First-principles data

Calculations on Zr2SSe2Te (space group P3m1) with BEEF-vdW yield a volume of 28.2 Å³ per atom.
Calculations on SbAsN6 (space group R3) with PET-OMAD-S (machine-learned potential) yield an elastic constant C44 of 64.40 GPa, a Poisson's ratio (Hill average) of 0.255, a longitudinal speed of sound in a polycrystal of 5.694 km/s, a transverse speed of sound in a polycrystal of 3.265 km/s and an elastic Debye temperature of 475.2 K.